r²SCAN+rVV10 predicts that a free-standing θ-Al2O3(100) slab (C2/m) with 6 cation layers ((2×1) cell, 1 × (O replaced by 2 Cl) on each face per 33 Å² cell, indexed on a 11.8 × 2.9 × 5.6 Å cell) (remark: not checked against measurements) has a σ_surf along the 5.81 Å cell vector (tension-positive convention) of -1.05 N/m, a surface stress in the in-plane direction orthogonal to the 5.81 Å edge of the surface cell (positive values tensile) of -2.10 N/m and an absolute shear surface stress along the 5.81 Å lattice vector of 0.56 N/m.